DFT results

single Ir adatom on hydroxylated α-Al2O3(0001), with 15.3 bridging OH per nm², unreacted on the surface; PBEsol (remark: the same calculation in r2SCAN+rVV10 missed its lab check); binding energy relative to the free atom (positive = bound): 1.75 eV
gaseous Si(CH3)2(N(CH3)2)(NHNH2); ωB97X-D3(BJ); dipole moment: 1.47 D
non-polar orthorhombic (Pbcn) HfO2 with Lu on 3.12% of the cation sites and Nb on 3.12% of the cation sites, stress-free, one quasi-random Hf30LuNbO64 cell; LDA (remark: not checked against measurements); energy relative to the polar orthorhombic Pca2_1 phase: 120.7 meV per formula unit
EuGe2-type BaSi₂, structure optimized with r2SCAN; HSE06 + Boltzmann transport with a constant mean free path (remark: not checked against measurements); three-axis average of the transverse orbital MR at a field-mean free path product of 100 T nm: 1.1 %; three-axis average of the transverse orbital MR at a field-mean free path product of 1000 T nm: 45 %; relative resistivity change from orbital motion in a longitudinal magnetic field, averaged over three axes at Bℓ = 100 T nm: 0.67 %; relative resistivity change from orbital motion in a longitudinal magnetic field, averaged over three axes at Bℓ = 1000 T nm: 22 %
180° domain wall on the (100) plane in tetragonal KNbO₃, εxx = εyy = -1%, polar axis along z; HSE06 on r2SCAN+rVV10 geometries (remark: not checked against measurements); theoretical band-gap energy (of a single domain, on the supercell's k-mesh): 3.00 eV; theoretical band-gap energy (with the walls, on the supercell's k-mesh): 2.99 eV; VBM position relative to the single-domain VBM: 0.00 eV; CBM relative to the single-domain CBM: -0.01 eV
reaction Ta(N(CH3)2)4* → Ta(N(CH3)2)3* + N(CH3)2* on N-terminated ε-TaN(10-11); RPBE//rev-vdW-DF2 (remark: this method puts whole depositions too far uphill); energy of reaction with all species adsorbed separately: -1.85 eV
reaction Hf(N(CH3)2)(NH)* + H* → Hf(NH)* + HN(CH3)2* on Hf/N-terminated HfN(100); r2SCAN+rVV10//rev-vdW-DF2 (remark: the same calculation in rev-vdW-DF2 missed its lab check; the program warned about an electronic state; the saddle is only one stage's, and another may be higher; DFT didn't follow the whole path); ETS − EIS, with the reactants adsorbed separately as the initial state: 2.70 eV
Cu [Fm3̄m, No. 225], (111) cleavage with H occupying interstitial sites on the fracture plane, H coverage 6.03 atoms nm⁻² or 1 per 3 primitive 1×1 cells, no net cell charge, cleavage through a 2.06 Å interlayer gap; RPBE on rescaled r2SCAN geometries; segregation energy per H atom from the bulk to the relaxed fracture surface (negative for an embrittler): -0.63 eV; relative shift of the relaxed separation work from the pure-crystal value: -25.9 %
rutile SnO2 [P42/mnm], interstitial As; DD-RSH-CAM (remark: a lower state may be missing; this method missed its lab check); maximum stable charge state: 5 e; lowest stable charge state: 0.00 e
methylated amorphous SiO₂ with 2.8 × 10¹⁴ Si-CH₃/cm² and 1.4 × 10¹⁴ OH/cm² (SiOCH model), 1,2-ethanedithiol adsorbed, slab cell with a surface area of 1.45 nm²; HSE06-D3(BJ)//r2SCAN+rVV10 (remark: not checked against measurements; one patch of a glass that a learned potential made; the slab may have a lower form); ΔE_ads for the molecularly adsorbed state (negative = stable): -0.95 eV
zinc-blende GeSi, Be atom occupying a Ge lattice site (Be_{Ge}), modeled as ordered, q = -2 defects at 1E20/cm³, no phonon scattering by electrons or holes; PBEsol (partly with r2SCAN force constants) + T-matrix and Boltzmann transport (remark: the same calculation in r2SCAN missed its lab check on dopants that give free carriers; from a small supercell, whose images affect the defect strongly; the real, disordered material conducts heat much less well); mean phonon relaxation rate due to defect scattering at 0.5 THz: 0.013 ns⁻¹; mean phonon relaxation rate due to defect scattering at 1 THz: 0.21 ns⁻¹; mean phonon relaxation rate due to defect scattering at 1.5 THz: 1.0 ns⁻¹; mean phonon relaxation rate due to defect scattering at 2 THz: 4.0 ns⁻¹; mean phonon relaxation rate due to defect scattering at 3 THz: 32 ns⁻¹; mean phonon relaxation rate due to defect scattering at 4 THz: 63 ns⁻¹
a-Ga₂O₃, Ga atom (bonded to 5 O; 2.39 Å from the defect) at an O vacancy holding one H (charge -1; as H on metal; the missing O was bonded to 3 Ga; nearest metals Ga at 1.8 Å, Ga at 1.9 Å, Ga at 2.4 Å, Ga at 3.3 Å and Ga at 3.6 Å); r2SCAN (remark: not checked against measurements; a learned potential made the glass; metals trap two of the electrons, and in HSE06 such forms are almost never as stable as charge +1; without the cell's charged background, about 0.2 eV higher per unit of positive charge; with the core hole its sign may differ); initial-state ΔBE(Ga 1s) vs. the Ga mean in the defect-free film: 0.31 eV; initial-state contribution to the Ga 1s binding energy shift, referenced to the same atom with no defect present: 0.49 eV
Ru [P6₃/mmc, No. 194], manganese on a ruthenium site at a coherent twin boundary (CTB) on (101̄2); r2SCAN (remark: this method probably overstates the magnetism); magnetic moment of Mn (on the tighter site in the fault plane): 2.80 μB; local magnetic moment on Mn in the bulk-like region away from the fault: 3.12 Bohr magnetons
isolated slab with 5 metal-atom layers built from bulk P42/nmc HfO₂ in the (101) orientation, top and bottom surfaces each with 4 H₂O added per 45 Å², Miller indices of the 3.6 × 3.6 × 5.2 Å cell; r2SCAN on r2SCAN+rVV10 geometries (remark: not checked against measurements; it may have no barrier to the lower form; only metastable); total energy referenced to the bulk monoclinic (P21/c) crystal and isolated H₂O molecules at T = 0 K: 42.9 meV per cation
gas-phase reaction RhI → Rh + I; a collision-limit estimate on ωB97M-V//PBE0-D3(BJ) (remark: not checked against measurements; unsure, as CCSD(T) disagrees; spin-orbit coupling is treated only roughly; spin-contaminated; a ground state's spin is unsure); upper limit of log10 k∞ (k∞ in s⁻¹) at 200 °C: -14.1; upper limit of log10 k∞ (k∞ in s⁻¹) at 300 °C: -9.2; upper limit of log10 k∞ (k∞ in s⁻¹) at 400 °C: -5.7
free-standing (110) slab of monoclinic (P21/c) ZrO₂ with 8 cation layers, double-sided HCl adsorption, 3 per side per 39 Å² cell; r2SCAN+rVV10 (remark: not checked against measurements); mean QTAIM charge of the cations in cation plane 1 from the surface (top and bottom averaged): 2.63 e; mean QTAIM charge of the cations in cation plane 2 from the surface (top and bottom averaged): 2.66 e; mean QTAIM charge of the cations in cation plane 3 from the surface (top and bottom averaged): 2.68 e; mean QTAIM charge of the cations in cation plane 4 from the surface (top and bottom averaged): 2.68 e